When hafnium at the yttrium position in cubic Y₂O₃ (charge 0, spin 1/2, on the Y site with 6 O at a mean 2.28 Å, about C1 symmetry, nucleus: Y with 6 O at 2.27 to 2.36 Å, 3.82 Å from the atom with the most spin) is calculated with PBEsol on HSE06 geometries (remark: hardly checked against measurements for such a metal; the orbital term is left out, and may be large; the isotropic part lacks core polarization), the isotropic hyperfine constant a of yttrium-89 is -35.5 MHz and the axial component b of the ⁸⁹Y hyperfine tensor (where A∥ = a + 2b) is -1.23 MHz.